r2SCAN gives WMo2TaO8 (space group P2/m) (+2.25% shear strain between [100] and [001]) a mean nearest-neighbour distance of 1.980 Å, a shortest center-to-vertex distance in the Ta coordination polyhedron of 2.016 Å and a longest Ta bond length in the first coordination shell of 2.018 Å.
r2SCAN+rVV10 predicts that TaHf2S3Se3 (space group Cm) (on the lattice of TaPt2S3Se3) has a mean nearest-neighbour distance of 2.520 Å and a ⟨d⟩ from the Hf site to its 6 NNs of 2.571 Å.
r2SCAN predicts that MoPd7 (space group I4/mmm) (-2.25% (100) biaxial strain, out-of-plane dimension fixed) has a mean nearest-neighbour distance of 2.672 Å, a shortest center-to-vertex distance in the Pd coordination polyhedron of 2.654 Å and a longest Pd bond length in the first coordination shell of 2.776 Å.
PBEsol predicts that MgCd4STe4 (space group I-4m2) (with the lattice vectors of MgHg4STe4) has a mean nearest-neighbour distance of 2.740 Å and a ⟨d⟩ from the Cd site to its 4 NNs of 2.758 Å.
r2SCAN predicts that WSn2 (space group Fddd) (with the lattice vectors of CrSn2) has a mean nearest-neighbour distance of 2.735 Å and a ⟨d⟩ from the W site to its 10 NNs of 2.771 Å.
r2SCAN gives IrCu5 (space group R32) (-2.25% (10-10) biaxial strain, out-of-plane dimension fixed) a mean nearest-neighbour distance of 2.515 Å, a shortest center-to-vertex distance in the Ir coordination polyhedron of 2.529 Å and a longest Ir bond length in the first coordination shell of 2.560 Å.
r2SCAN predicts that Pd3In (space group Pm-3m) (+1.6% [111] uniaxial strain, lateral dimensions fixed) has a mean nearest-neighbour distance of 2.833 Å, a shortest center-to-vertex distance in the In coordination polyhedron of 2.833 Å and a longest In bond length in the first coordination shell of 2.863 Å.
r2SCAN predicts that LaCo2GeSb (space group P4/nmm) (with the lattice vectors of LaAg2GeSb) has a mean nearest-neighbour distance of 2.824 Å and an average distance from the Co site to its first coordination shell of 2.702 Å.